Simulation summary

- CsW2O6 [Fd-3m], -1% biaxial strain in the (001) plane: GGA-PBEsol energy relative to the unstrained cell 2.589 meV/atom, mean in-plane stress, positive in tension -2.579 GPa
- CuFeV<sub>2</sub>O<sub>7</sub> [C2, no. 5], +1.6% (010) biaxial strain: SevenNet-l3i5 (machine-learned potential) energy relative to the unstrained cell 2.426 meV/atom, mean in-plane stress, positive in tension 1.962 GPa
- AlBiO<sub>3</sub> [R-3, no. 148], +2.4% (0001) biaxial strain: PBEsol+D3 (remark: doubtful: it relaxed to a cell whose proportions differ from the given one's by over 8%) energy relative to the unstrained cell 6.757 meV/atom, mean in-plane stress, positive in tension 3.393 GPa
- MgCdPb<sub>2</sub>O<sub>4</sub> [Pm, no. 6], sheared by +1.8% between the [001] and [010] axes: MACE-MPA-0+D3(BJ) (machine-learned potential) energy relative to the unstrained cell 0.083 meV/atom, shear stress 0.080 GPa
- RuCo2Cu [Imm2], -3% uniaxial strain along [010]: GGA-PBEsol (remark: doubtful) energy relative to the unstrained cell 10.69 meV/atom
- Tl2Y2S3O [Pm], -1% biaxial strain in the (001) plane: PET-MAD-S 1.6 (machine-learned potential) energy relative to the unstrained cell 1.943 meV/atom, mean in-plane stress, positive in tension -1.232 GPa
- InAlSb2 [P3m1], +3.6% shear strain between [11-20] and [0001]: PET-OMat-S (machine-learned potential) energy relative to the unstrained cell 2.444 meV/atom, shear stress 0.650 GPa
- GeSi<sub>4</sub> [R3m, no. 160], +2% [0001] uniaxial strain, lateral dimensions fixed: GGA-PBE energy relative to the unstrained cell 4.489 meV/atom, uniaxial stress, positive in tension 3.434 GPa
- TiPdSi<sub>2</sub> [Pmc2<sub>1</sub>, no. 26], +1.5% (001) biaxial strain: PET-OMat-S (machine-learned potential) energy relative to the unstrained cell 3.999 meV/atom, mean in-plane stress, positive in tension 2.873 GPa
- HfNbN<sub>2</sub> [P-6m2, no. 187], +2% [11-20] uniaxial strain, lateral dimensions fixed: SevenNet-0 (machine-learned potential) energy relative to the unstrained cell 5.050 meV/atom, uniaxial stress, positive in tension 7.162 GPa
- Ru<sub>4</sub>Ge<sub>3</sub>Sn [R3, no. 146], +0.8% (0001) biaxial strain: vdW-DF-cx energy relative to the unstrained cell 1.912 meV/atom, mean in-plane stress, positive in tension 2.500 GPa
- MgZn<sub>5</sub>O<sub>6</sub> [Cm, no. 8], +0.8% (001) biaxial strain: MACE-MPA-0 (machine-learned potential) energy relative to the unstrained cell 1.025 meV/atom, mean in-plane stress, positive in tension 1.639 GPa